Relaxed structures from a DFT study of SiH3N(CH3)2 adsorbed on Si-terminated TaSi2(10-12) precovered with 7.9 Cl per nm²

They can include metastable forms and reference structures, such as a clean host or a free molecule. Learned potentials proposed many of the starting structures, and made any amorphous part.

A slab (Cl12Si60Ta27), relaxed in rev-vdW-DF2 with the first 45 atoms held:
99
Lattice="14.3049 0 0 -4.6427 10.6756 0 0 0 25" pbc="T T F"
Si 10.787 1.638 6
Si 6.519 2.264 6.038
Si -0.298 5.197 6
Si 9.74 5.822 6.038
Si 2.923 8.755 6
Si -1.344 9.381 6.038
Si 13.721 0.529 6.488
Si 2.636 4.087 6.488
Si 5.857 7.646 6.488
Ta 8.317 0.564 6.88
Si 4.068 1.101 6.86
Ta 11.538 4.123 6.88
Si 7.289 4.66 6.86
Ta 0.454 7.681 6.88
Si 10.509 8.218 6.86
Ta 0.257 3.004 7.31
Ta 3.478 6.563 7.31
Ta 6.698 10.121 7.31
Ta 1.67 0.107 7.74
Ta 4.891 3.665 7.74
Ta 8.112 7.224 7.74
Si 9.069 3.049 7.759
Si -2.015 6.607 7.759
Si 1.205 10.166 7.759
Si 12.182 1.921 8.132
Si 1.098 5.48 8.132
Si 4.319 9.038 8.132
Si 6.761 2.045 8.581
Si 2.493 2.671 8.62
Si 9.981 5.604 8.581
Si 5.714 6.229 8.62
Si -1.103 9.162 8.581
Si 8.935 9.788 8.62
Si 9.695 0.936 9.069
Si -1.389 4.494 9.069
Si 1.831 8.053 9.069
Si 0.042 1.508 9.442
Si 3.263 5.067 9.442
Si 6.483 8.625 9.442
Ta 4.291 0.971 9.461
Ta 7.512 4.53 9.461
Ta 10.733 8.088 9.461
Ta 10.536 3.411 9.891
Ta -0.548 6.97 9.891
Ta 2.672 10.528 9.891
Ta 11.94 0.512 10.262
Si 5.053 3.434 10.308
Ta 0.864 4.094 10.324
Si 8.279 7.011 10.314
Ta 4.091 7.635 10.282
Si -2.813 10.586 10.347
Si 8.167 2.308 10.693
Si 11.358 5.886 10.671
Si 0.317 9.438 10.701
Si 1.717 6.68 11.129
Si 4.915 10.181 11.117
Si 2.618 2.416 11.201
Si 12.791 3.092 11.189
Si 9.116 9.573 11.229
Si 5.904 6.002 11.274
Si 8.884 4.914 11.724
Si 5.696 1.322 11.768
Si -2.214 8.502 11.79
Ta 3.534 4.983 11.942
Ta 0.21 1.385 12.025
Ta 6.704 8.518 11.957
Si -0.813 5.429 12.061
Si 10.339 1.897 12.201
Si 2.532 9.027 12.199
Ta 3.369 0.211 12.449
Ta 6.53 3.764 12.411
Ta 9.741 7.373 12.402
Ta 7.986 0.833 12.82
Ta 11.12 4.414 12.798
Ta 0.114 7.928 12.794
Si 12.115 0.22 12.854
Si 4.377 7.46 12.873
Si 1.244 4.649 12.971
Si 4.174 2.75 13.14
Si 7.364 6.319 13.269
Si -3.702 9.954 13.255
Si -2.24 6.691 13.497
Si 8.734 3.198 13.624
Si 5.131 9.793 13.707
Si 1.015 10.251 13.71
Si 12.425 2.401 13.79
Si 2.256 6.697 13.86
Cl 0.852 2.793 14.184
Cl 9.576 8.6 14.719
Cl 5.507 3.276 14.827
Cl -2.162 10.628 14.865
Cl 9.89 4.343 15.087
Cl -1.033 7.481 15.114
Cl 8.294 1.569 15.277
Cl 7.019 6.31 15.342
Cl 5.454 9.425 15.74
Cl 12.388 1.842 15.826
Cl 1.098 10.262 15.808
Cl 2.629 6.335 15.89

A slab (Cl12Si60Ta27), relaxed in rev-vdW-DF2 with the first 45 atoms held:
99
Lattice="14.3049 0 0 -4.6427 10.6756 0 0 0 25" pbc="T T F"
Si 10.787 1.638 6
Si 6.519 2.264 6.038
Si -0.298 5.197 6
Si 9.74 5.822 6.038
Si 2.923 8.755 6
Si -1.344 9.381 6.038
Si 13.721 0.529 6.488
Si 2.636 4.087 6.488
Si 5.857 7.646 6.488
Ta 8.317 0.564 6.88
Si 4.068 1.101 6.86
Ta 11.538 4.123 6.88
Si 7.289 4.66 6.86
Ta 0.454 7.681 6.88
Si 10.509 8.218 6.86
Ta 0.257 3.004 7.31
Ta 3.478 6.563 7.31
Ta 6.698 10.121 7.31
Ta 1.67 0.107 7.74
Ta 4.891 3.665 7.74
Ta 8.112 7.224 7.74
Si 9.069 3.049 7.759
Si -2.015 6.607 7.759
Si 1.205 10.166 7.759
Si 12.182 1.921 8.132
Si 1.098 5.48 8.132
Si 4.319 9.038 8.132
Si 6.761 2.045 8.581
Si 2.493 2.671 8.62
Si 9.981 5.604 8.581
Si 5.714 6.229 8.62
Si -1.103 9.162 8.581
Si 8.935 9.788 8.62
Si 9.695 0.936 9.069
Si -1.389 4.494 9.069
Si 1.831 8.053 9.069
Si 0.042 1.508 9.442
Si 3.263 5.067 9.442
Si 6.483 8.625 9.442
Ta 4.291 0.971 9.461
Ta 7.512 4.53 9.461
Ta 10.733 8.088 9.461
Ta 10.536 3.411 9.891
Ta -0.548 6.97 9.891
Ta 2.672 10.528 9.891
Ta 11.95 0.517 10.306
Si 5.06 3.453 10.294
Ta 0.851 4.063 10.273
Si 8.257 7.008 10.308
Ta 4.089 7.616 10.329
Si -2.801 10.571 10.315
Si 8.186 2.322 10.691
Si 11.35 5.872 10.686
Si 0.29 9.426 10.704
Si 2.72 2.495 11.117
Si 1.696 6.643 11.222
Si 9.145 9.609 11.243
Si 4.904 10.217 11.152
Si 12.795 3.072 11.332
Si 5.907 6.014 11.261
Si 5.702 1.341 11.68
Si -2.189 8.486 11.728
Si 8.873 4.923 11.752
Ta 6.737 8.573 11.938
Ta 0.372 1.439 12.024
Ta 3.515 4.914 11.982
Si -0.814 5.444 12.034
Si 10.384 1.964 12.13
Si 2.414 8.995 12.118
Ta 3.307 0.293 12.41
Ta 6.516 3.77 12.384
Ta 9.736 7.374 12.368
Ta 7.938 0.804 12.807
Ta 11.108 4.444 12.885
Si 4.449 7.95 12.909
Ta 0.03 7.962 12.872
Si 11.96 0.348 12.956
Si 1.204 5.15 13.121
Si 4.217 2.68 13.185
Si -3.667 9.912 13.152
Si 7.394 6.383 13.257
Si 8.758 3.119 13.498
Si -2.32 6.757 13.492
Si 0.891 10.294 13.541
Si 1.885 2.863 13.723
Si 5.268 10.036 13.852
Cl 4.12 6.196 14.158
Si 13.455 1.591 14.258
Cl 9.593 8.68 14.651
Cl 5.606 3.377 14.841
Cl 12.687 3.575 14.807
Cl 1.129 6.621 14.838
Cl 6.833 0.345 15.135
Cl 9.669 4.181 15.129
Cl -1.577 7.996 15.108
Cl 7.2 6.405 15.357
Cl 1.965 3.057 15.833
Cl 5.579 9.68 15.9
Cl 13.656 0.848 16.181

A slab (Cl12Si60Ta27), relaxed in rev-vdW-DF2 with the first 45 atoms held:
99
Lattice="14.3049 0 0 -4.6427 10.6756 0 0 0 25" pbc="T T F"
Si 10.787 1.638 6
Si 6.519 2.264 6.038
Si -0.298 5.197 6
Si 9.74 5.822 6.038
Si 2.923 8.755 6
Si -1.344 9.381 6.038
Si 13.721 0.529 6.488
Si 2.636 4.087 6.488
Si 5.857 7.646 6.488
Ta 8.317 0.564 6.88
Si 4.068 1.101 6.86
Ta 11.538 4.123 6.88
Si 7.289 4.66 6.86
Ta 0.454 7.681 6.88
Si 10.509 8.218 6.86
Ta 0.257 3.004 7.31
Ta 3.478 6.563 7.31
Ta 6.698 10.121 7.31
Ta 1.67 0.107 7.74
Ta 4.891 3.665 7.74
Ta 8.112 7.224 7.74
Si 9.069 3.049 7.759
Si -2.015 6.607 7.759
Si 1.205 10.166 7.759
Si 12.182 1.921 8.132
Si 1.098 5.48 8.132
Si 4.319 9.038 8.132
Si 6.761 2.045 8.581
Si 2.493 2.671 8.62
Si 9.981 5.604 8.581
Si 5.714 6.229 8.62
Si -1.103 9.162 8.581
Si 8.935 9.788 8.62
Si 9.695 0.936 9.069
Si -1.389 4.494 9.069
Si 1.831 8.053 9.069
Si 0.042 1.508 9.442
Si 3.263 5.067 9.442
Si 6.483 8.625 9.442
Ta 4.291 0.971 9.461
Ta 7.512 4.53 9.461
Ta 10.733 8.088 9.461
Ta 10.536 3.411 9.891
Ta -0.548 6.97 9.891
Ta 2.672 10.528 9.891
Ta 11.947 0.52 10.263
Si 5.053 3.458 10.319
Ta 0.867 4.085 10.327
Si 8.279 6.993 10.315
Ta 4.096 7.632 10.28
Si -2.826 10.592 10.331
Si 8.172 2.332 10.682
Si 11.343 5.87 10.675
Si 0.325 9.429 10.688
Si 1.719 6.677 11.126
Si 4.932 10.201 11.115
Si 12.783 3.1 11.194
Si 9.12 9.584 11.213
Si 2.656 2.445 11.261
Si 5.912 5.998 11.287
Si -2.157 8.504 11.73
Si 5.647 1.369 11.758
Si 8.877 4.915 11.844
Ta 0.209 1.417 12.009
Ta 3.521 4.991 11.954
Ta 6.705 8.519 11.966
Si -0.832 5.452 12.057
Si 2.564 8.995 12.099
Si 10.325 1.875 12.202
Ta 3.34 0.223 12.411
Ta 6.558 3.757 12.411
Ta 9.778 7.401 12.363
Ta 7.94 0.818 12.751
Ta 0.134 7.922 12.816
Si 12.145 0.163 12.854
Ta 11.148 4.442 12.882
Si 4.388 7.482 12.884
Si 1.219 4.731 12.974
Si -3.673 9.923 13.127
Si 4.187 2.861 13.221
Si 7.443 6.37 13.276
Si -2.261 6.77 13.492
Si 1.021 10.221 13.461
Si 8.809 3.105 13.713
Si 5.119 9.87 13.719
Si 12.382 2.297 13.764
Si 2.283 6.738 13.899
Cl 0.678 2.91 14.178
Cl 3.373 1.398 14.74
Cl 9.799 8.698 14.737
Cl 5.667 3.672 14.825
Cl 6.77 0.408 15.103
Cl -1.097 7.635 15.099
Cl 11.349 4.931 15.311
Cl 7.386 6.348 15.364
Cl 12.374 1.75 15.789
Cl 8.828 3.035 15.801
Cl 5.409 9.49 15.761
Cl 2.66 6.35 15.925

A slab (Cl12Si60Ta27), relaxed in rev-vdW-DF2 with the first 45 atoms held:
99
Lattice="14.3049 0 0 -4.6427 10.6756 0 0 0 25" pbc="T T F"
Si 10.787 1.638 6
Si 6.519 2.264 6.038
Si -0.298 5.197 6
Si 9.74 5.822 6.038
Si 2.923 8.755 6
Si -1.344 9.381 6.038
Si 13.721 0.529 6.488
Si 2.636 4.087 6.488
Si 5.857 7.646 6.488
Ta 8.317 0.564 6.88
Si 4.068 1.101 6.86
Ta 11.538 4.123 6.88
Si 7.289 4.66 6.86
Ta 0.454 7.681 6.88
Si 10.509 8.218 6.86
Ta 0.257 3.004 7.31
Ta 3.478 6.563 7.31
Ta 6.698 10.121 7.31
Ta 1.67 0.107 7.74
Ta 4.891 3.665 7.74
Ta 8.112 7.224 7.74
Si 9.069 3.049 7.759
Si -2.015 6.607 7.759
Si 1.205 10.166 7.759
Si 12.182 1.921 8.132
Si 1.098 5.48 8.132
Si 4.319 9.038 8.132
Si 6.761 2.045 8.581
Si 2.493 2.671 8.62
Si 9.981 5.604 8.581
Si 5.714 6.229 8.62
Si -1.103 9.162 8.581
Si 8.935 9.788 8.62
Si 9.695 0.936 9.069
Si -1.389 4.494 9.069
Si 1.831 8.053 9.069
Si 0.042 1.508 9.442
Si 3.263 5.067 9.442
Si 6.483 8.625 9.442
Ta 4.291 0.971 9.461
Ta 7.512 4.53 9.461
Ta 10.733 8.088 9.461
Ta 10.536 3.411 9.891
Ta -0.548 6.97 9.891
Ta 2.672 10.528 9.891
Ta 11.941 0.51 10.296
Si 5.046 3.432 10.314
Ta 0.867 4.062 10.336
Si 8.306 7.022 10.331
Ta 4.083 7.636 10.264
Si -2.827 10.565 10.324
Si 8.135 2.335 10.685
Si 11.363 5.868 10.692
Si 0.319 9.434 10.685
Si 1.71 6.661 11.123
Si 9.163 9.576 11.131
Si 2.666 2.439 11.239
Si 12.796 3.104 11.211
Si 5.894 5.996 11.183
Si 4.961 10.237 11.155
Si 5.66 1.353 11.733
Si 8.857 4.912 11.728
Si -2.173 8.506 11.709
Ta 3.519 4.996 11.949
Ta 6.709 8.552 12.02
Ta 0.247 1.332 12.056
Si 10.237 1.897 12.106
Si -0.779 5.415 12.065
Si 2.572 8.996 12.126
Ta 3.325 0.227 12.388
Ta 6.544 3.79 12.391
Ta 9.739 7.368 12.503
Ta 7.903 0.818 12.77
Si 4.368 7.422 12.844
Ta 0.131 7.92 12.804
Ta 11.059 4.494 12.878
Si 1.24 4.536 12.96
Si 4.217 2.817 13.107
Si 7.317 6.33 13.094
Si 12.274 1.862 13.19
Si -2.172 6.767 13.44
Si -3.604 9.801 13.436
Si 0.988 10.22 13.472
Si 8.241 10.029 13.572
Si 8.804 3.076 13.691
Si 4.95 9.717 13.726
Si 2.242 6.64 13.825
Cl 0.78 2.771 14.183
Cl 6.434 5.169 14.714
Cl 9.724 6.019 14.748
Cl 3.578 1.566 14.755
Cl 12.062 3.296 14.929
Cl 6.723 0.449 15.108
Cl -0.948 7.365 15.116
Cl -3.086 9.805 15.502
Cl 8.011 10.362 15.651
Cl 8.861 2.994 15.798
Cl 4.895 9.121 15.751
Cl 2.571 6.182 15.852

A slab (C2Cl12H9NSi61Ta27), relaxed in rev-vdW-DF2 with the first 45 atoms held:
112
Lattice="14.3049 0 0 -4.6427 10.6756 0 0 0 27.5" pbc="T T F"
Si 10.787 1.638 6
Si 6.519 2.264 6.038
Si -0.298 5.197 6
Si 9.74 5.822 6.038
Si 2.923 8.755 6
Si -1.344 9.381 6.038
Si 13.721 0.529 6.488
Si 2.636 4.087 6.488
Si 5.857 7.646 6.488
Ta 8.317 0.564 6.88
Si 4.068 1.101 6.86
Ta 11.538 4.123 6.88
Si 7.289 4.66 6.86
Ta 0.454 7.681 6.88
Si 10.509 8.218 6.86
Ta 0.257 3.004 7.31
Ta 3.478 6.563 7.31
Ta 6.698 10.121 7.31
Ta 1.67 0.107 7.74
Ta 4.891 3.665 7.74
Ta 8.112 7.224 7.74
Si 9.069 3.049 7.759
Si -2.015 6.607 7.759
Si 1.205 10.166 7.759
Si 12.182 1.921 8.132
Si 1.098 5.48 8.132
Si 4.319 9.038 8.132
Si 6.761 2.045 8.581
Si 2.493 2.671 8.62
Si 9.981 5.604 8.581
Si 5.714 6.229 8.62
Si -1.103 9.162 8.581
Si 8.935 9.788 8.62
Si 9.695 0.936 9.069
Si -1.389 4.494 9.069
Si 1.831 8.053 9.069
Si 0.042 1.508 9.442
Si 3.263 5.067 9.442
Si 6.483 8.625 9.442
Ta 4.291 0.971 9.461
Ta 7.512 4.53 9.461
Ta 10.733 8.088 9.461
Ta 10.536 3.411 9.891
Ta -0.548 6.97 9.891
Ta 2.672 10.528 9.891
Ta 11.953 0.502 10.316
Ta 0.879 4.076 10.274
Si 8.281 7.027 10.348
Ta 4.092 7.606 10.3
Si -2.79 10.591 10.325
Si 5.051 3.46 10.355
Si 8.166 2.336 10.692
Si 11.398 5.86 10.662
Si 0.31 9.444 10.667
Si 4.904 10.215 11.134
Si 1.707 6.639 11.16
Si 9.165 9.549 11.244
Si 2.695 2.441 11.266
Si 12.759 3.058 11.297
Si 5.892 5.978 11.254
Si 5.659 1.328 11.664
Si 8.884 4.926 11.655
Si -2.238 8.528 11.73
Ta 0.269 1.396 11.982
Ta 3.454 4.948 11.994
Ta 6.724 8.568 11.952
Si 10.389 1.94 12.147
Si -0.676 5.372 12.101
Si 2.434 9.009 12.182
Ta 3.388 0.198 12.435
Ta 6.584 3.713 12.512
Ta 9.71 7.303 12.556
Ta 0.064 7.973 12.733
Ta 7.905 0.902 12.816
Ta 11.13 4.518 12.826
Si 4.44 7.833 12.844
Si 1.123 3.746 12.862
Si 11.944 0.36 13.002
Si 4.158 2.753 13.281
Si 7.287 6.357 13.273
Si -3.64 10.045 13.274
Si -2.157 6.78 13.35
Si 8.973 3.27 13.623
Si 1.044 10.253 13.716
Si 1.272 5.881 13.79
Si 5.12 9.959 13.756
Si 13.497 1.728 14.225
Cl 3.986 6.215 14.233
H 6.431 3.8 14.403
H 8.063 0.796 14.64
Cl 9.896 5.753 14.73
Cl 9.485 8.845 14.685
Si 7.023 2.228 14.788
Cl -2.114 10.654 14.848
Cl 12.389 3.556 14.861
Cl -1.224 7.586 15.084
Cl 3.654 2.932 15.34
Cl 6.886 6.765 15.329
H 10.085 1.503 15.421
N 8.568 3.012 15.538
Cl 5.274 9.528 15.823
Cl 1.194 9.872 15.811
Cl 1.256 5.468 15.866
H 6.187 1.963 15.983
Cl -0.418 1.161 16.188
C 9.569 2.109 16.171
H 7.394 4.671 16.196
C 8.162 3.995 16.576
H 10.316 2.725 16.691
H 9.076 1.44 16.893
H 9.023 4.58 16.922
H 7.752 3.423 17.425

A slab (C2Cl12H9NSi61Ta27), relaxed in rev-vdW-DF2 with the first 45 atoms held:
112
Lattice="14.3049 0 0 -4.6427 10.6756 0 0 0 27.5" pbc="T T F"
Si 10.787 1.638 6
Si 6.519 2.264 6.038
Si -0.298 5.197 6
Si 9.74 5.822 6.038
Si 2.923 8.755 6
Si -1.344 9.381 6.038
Si 13.721 0.529 6.488
Si 2.636 4.087 6.488
Si 5.857 7.646 6.488
Ta 8.317 0.564 6.88
Si 4.068 1.101 6.86
Ta 11.538 4.123 6.88
Si 7.289 4.66 6.86
Ta 0.454 7.681 6.88
Si 10.509 8.218 6.86
Ta 0.257 3.004 7.31
Ta 3.478 6.563 7.31
Ta 6.698 10.121 7.31
Ta 1.67 0.107 7.74
Ta 4.891 3.665 7.74
Ta 8.112 7.224 7.74
Si 9.069 3.049 7.759
Si -2.015 6.607 7.759
Si 1.205 10.166 7.759
Si 12.182 1.921 8.132
Si 1.098 5.48 8.132
Si 4.319 9.038 8.132
Si 6.761 2.045 8.581
Si 2.493 2.671 8.62
Si 9.981 5.604 8.581
Si 5.714 6.229 8.62
Si -1.103 9.162 8.581
Si 8.935 9.788 8.62
Si 9.695 0.936 9.069
Si -1.389 4.494 9.069
Si 1.831 8.053 9.069
Si 0.042 1.508 9.442
Si 3.263 5.067 9.442
Si 6.483 8.625 9.442
Ta 4.291 0.971 9.461
Ta 7.512 4.53 9.461
Ta 10.733 8.088 9.461
Ta 10.536 3.411 9.891
Ta -0.548 6.97 9.891
Ta 2.672 10.528 9.891
Ta 11.949 0.504 10.301
Si 5.066 3.439 10.338
Ta 4.097 7.646 10.262
Si -2.798 10.58 10.331
Ta 0.872 4.079 10.355
Si 8.292 7.029 10.35
Si 8.163 2.324 10.691
Si 11.418 5.862 10.682
Si 0.316 9.447 10.68
Si 1.712 6.62 11.111
Si 4.907 10.199 11.112
Si 2.718 2.413 11.226
Si 5.871 5.97 11.227
Si 12.751 3.073 11.322
Si 9.142 9.547 11.258
Si 8.866 4.917 11.646
Si 5.632 1.318 11.702
Si -2.246 8.503 11.768
Ta 0.267 1.407 11.982
Ta 3.494 4.966 11.98
Ta 6.671 8.525 11.965
Si 10.376 1.913 12.138
Si -0.654 5.428 12.088
Si 2.509 8.989 12.206
Ta 3.366 0.177 12.442
Ta 6.566 3.704 12.5
Ta 9.692 7.301 12.581
Ta 0.115 7.958 12.744
Ta 7.886 0.873 12.811
Ta 11.085 4.517 12.832
Si 4.358 7.463 12.836
Si 11.925 0.291 12.965
Si 1.329 3.788 13.023
Si 4.112 2.801 13.308
Si 7.199 6.292 13.255
Si -3.667 10.035 13.28
Si -2.11 6.733 13.403
Si 8.966 3.231 13.618
Si 2.191 6.628 13.748
Si 4.947 9.739 13.679
Si 1.021 10.262 13.706
Si 13.439 1.717 14.204
H 6.436 3.725 14.407
H 8.092 0.728 14.618
Cl 9.785 5.761 14.712
Cl 9.425 8.828 14.689
Si 7.03 2.191 14.797
Cl 12.097 3.389 14.872
Cl -2.137 10.553 14.861
Cl 0.747 4.291 15.025
Cl -1.039 7.466 15.103
Cl 6.495 6.539 15.248
Cl 3.764 2.809 15.398
H 10.019 1.362 15.457
N 8.589 2.958 15.532
Cl 5.245 9.451 15.745
Cl 2.802 6.678 15.769
Cl 1.113 9.953 15.813
H 6.242 1.931 16.023
Cl 13.785 1.098 16.162
C 9.5 1.98 16.192
H 7.528 4.702 16.174
C 8.227 3.962 16.568
H 10.248 2.531 16.777
H 8.92 1.327 16.864
H 9.125 4.467 16.946
H 7.746 3.419 17.399

A slab (C2Cl12H9NSi61Ta27), relaxed in rev-vdW-DF2 with the first 45 atoms held:
112
Lattice="14.3049 0 0 -4.6427 10.6756 0 0 0 27.5" pbc="T T F"
Si 10.787 1.638 6
Si 6.519 2.264 6.038
Si -0.298 5.197 6
Si 9.74 5.822 6.038
Si 2.923 8.755 6
Si -1.344 9.381 6.038
Si 13.721 0.529 6.488
Si 2.636 4.087 6.488
Si 5.857 7.646 6.488
Ta 8.317 0.564 6.88
Si 4.068 1.101 6.86
Ta 11.538 4.123 6.88
Si 7.289 4.66 6.86
Ta 0.454 7.681 6.88
Si 10.509 8.218 6.86
Ta 0.257 3.004 7.31
Ta 3.478 6.563 7.31
Ta 6.698 10.121 7.31
Ta 1.67 0.107 7.74
Ta 4.891 3.665 7.74
Ta 8.112 7.224 7.74
Si 9.069 3.049 7.759
Si -2.015 6.607 7.759
Si 1.205 10.166 7.759
Si 12.182 1.921 8.132
Si 1.098 5.48 8.132
Si 4.319 9.038 8.132
Si 6.761 2.045 8.581
Si 2.493 2.671 8.62
Si 9.981 5.604 8.581
Si 5.714 6.229 8.62
Si -1.103 9.162 8.581
Si 8.935 9.788 8.62
Si 9.695 0.936 9.069
Si -1.389 4.494 9.069
Si 1.831 8.053 9.069
Si 0.042 1.508 9.442
Si 3.263 5.067 9.442
Si 6.483 8.625 9.442
Ta 4.291 0.971 9.461
Ta 7.512 4.53 9.461
Ta 10.733 8.088 9.461
Ta 10.536 3.411 9.891
Ta -0.548 6.97 9.891
Ta 2.672 10.528 9.891
Ta 11.939 0.5 10.267
Si 5.05 3.456 10.307
Ta 0.874 4.07 10.328
Si 8.29 7.014 10.347
Ta 4.074 7.636 10.275
Si -2.826 10.585 10.306
Si 8.172 2.333 10.678
Si 11.378 5.887 10.689
Si 0.324 9.416 10.702
Si 9.166 9.561 11.117
Si 4.926 10.209 11.127
Si 5.912 6.007 11.194
Si 1.697 6.656 11.153
Si 2.654 2.441 11.282
Si 12.759 3.061 11.272
Si 5.671 1.371 11.685
Si -2.151 8.46 11.692
Si 8.896 4.916 11.756
Ta 3.533 4.975 11.939
Ta 0.239 1.323 11.993
Si -0.77 5.463 12.11
Ta 6.741 8.55 12.085
Si 10.282 1.946 12.184
Si 2.565 9.007 12.195
Ta 3.316 0.202 12.391
Ta 6.531 3.802 12.39
Ta 9.775 7.379 12.492
Ta 7.898 0.85 12.758
Si 12.059 0.534 12.871
Ta 11.158 4.451 12.855
Si 4.397 7.46 12.856
Ta 0.142 7.949 12.919
Si 1.234 4.467 12.964
Si 4.169 2.748 13.244
Si 7.321 6.303 13.23
Si -3.607 9.821 13.175
Si 0.948 10.338 13.448
Si -2.22 6.822 13.571
Si 8.801 3.1 13.713
Si 5.038 9.892 13.718
Si 2.305 6.563 13.792
Si 8.483 9.363 13.94
Cl 0.664 2.67 14.139
Cl 6.177 5.047 14.673
Cl 9.038 6.4 14.818
Cl -2.26 10.37 14.859
Cl 11.997 3.881 14.988
Cl 6.68 0.52 15.083
Cl 3.935 2.711 15.338
H -2.208 6.839 15.319
Cl 0.145 8.137 15.376
Cl 8.858 3.092 15.815
Cl 2.755 6.121 15.802
Cl 5.071 9.422 15.778
Cl 8.48 9.61 16.003
Si -2.441 6.789 16.952
H 10.754 5.813 17.052
H -2.774 8.208 17.232
H 0.093 4.625 17.412
H -1.617 4.221 17.737
N -1.149 6.272 17.929
H 0.827 7.057 17.926
C -0.783 4.864 18.042
H -0.457 8.225 18.338
C -0.135 7.182 18.45
H -0.526 4.633 19.09
H 0.021 6.977 19.522

A slab (C2Cl12H9NSi61Ta27), relaxed in rev-vdW-DF2 with the first 45 atoms held:
112
Lattice="14.3049 0 0 -4.6427 10.6756 0 0 0 27.5" pbc="T T F"
Si 10.787 1.638 6
Si 6.519 2.264 6.038
Si -0.298 5.197 6
Si 9.74 5.822 6.038
Si 2.923 8.755 6
Si -1.344 9.381 6.038
Si 13.721 0.529 6.488
Si 2.636 4.087 6.488
Si 5.857 7.646 6.488
Ta 8.317 0.564 6.88
Si 4.068 1.101 6.86
Ta 11.538 4.123 6.88
Si 7.289 4.66 6.86
Ta 0.454 7.681 6.88
Si 10.509 8.218 6.86
Ta 0.257 3.004 7.31
Ta 3.478 6.563 7.31
Ta 6.698 10.121 7.31
Ta 1.67 0.107 7.74
Ta 4.891 3.665 7.74
Ta 8.112 7.224 7.74
Si 9.069 3.049 7.759
Si -2.015 6.607 7.759
Si 1.205 10.166 7.759
Si 12.182 1.921 8.132
Si 1.098 5.48 8.132
Si 4.319 9.038 8.132
Si 6.761 2.045 8.581
Si 2.493 2.671 8.62
Si 9.981 5.604 8.581
Si 5.714 6.229 8.62
Si -1.103 9.162 8.581
Si 8.935 9.788 8.62
Si 9.695 0.936 9.069
Si -1.389 4.494 9.069
Si 1.831 8.053 9.069
Si 0.042 1.508 9.442
Si 3.263 5.067 9.442
Si 6.483 8.625 9.442
Ta 4.291 0.971 9.461
Ta 7.512 4.53 9.461
Ta 10.733 8.088 9.461
Ta 10.536 3.411 9.891
Ta -0.548 6.97 9.891
Ta 2.672 10.528 9.891
Ta 11.936 0.516 10.273
Si 5.042 3.433 10.311
Ta 0.854 4.074 10.29
Si 8.264 7.011 10.303
Ta 4.094 7.626 10.342
Si -2.788 10.58 10.336
Si 8.185 2.305 10.706
Si 11.346 5.896 10.677
Si 0.3 9.437 10.684
Si 2.673 2.422 11.14
Si 12.817 3.1 11.162
Si 1.719 6.667 11.213
Si 9.141 9.584 11.207
Si 4.914 10.214 11.154
Si 5.874 5.985 11.279
Si 5.723 1.323 11.724
Si 8.894 4.933 11.717
Si -2.247 8.512 11.756
Ta 6.761 8.542 11.931
Ta 0.277 1.419 12.03
Ta 3.465 4.878 12.007
Si -0.841 5.435 12.008
Si 10.43 1.899 12.192
Si 2.441 9.037 12.185
Ta 3.383 0.21 12.447
Ta 6.519 3.752 12.408
Ta 9.736 7.373 12.384
Si 12.241 0.332 12.846
Ta 11.146 4.418 12.811
Ta 0.016 7.956 12.783
Ta 8.023 0.842 12.925
Si 4.476 8.028 12.966
Si 4.146 2.65 13.197
Si 1.136 5.34 13.166
Si 7.394 6.326 13.25
Si -3.715 9.946 13.256
Si 8.801 3.223 13.47
Si -2.253 6.733 13.55
Si 12.87 2.68 13.739
Si 1.655 3.052 13.654
Si 1.01 10.277 13.708
Si 5.523 10.104 13.812
Cl 4.031 6.236 14.183
Cl 9.454 8.604 14.691
Cl 5.559 3.247 14.821
Cl -2.141 10.272 14.839
Cl 0.869 6.809 14.935
Cl 9.923 4.075 15.103
H -2.201 7.14 15.332
Cl 8.13 1.161 15.357
Cl 7.231 6.247 15.353
Cl 12.89 2.064 15.774
Cl 1.925 3.086 15.764
Cl 5.968 9.648 15.808
Cl 0.931 10.076 15.81
Si -2.533 7.17 16.91
H 10.566 6.308 16.992
H -0.123 4.835 17.216
H -2.732 8.6 17.246
H -1.859 4.528 17.485
N -1.259 6.525 17.836
H 0.773 7.156 17.797
C -0.99 5.092 17.851
H -0.406 8.407 18.277
C -0.164 7.338 18.352
H -0.771 4.759 18.88
H 0.015 7.093 19.413
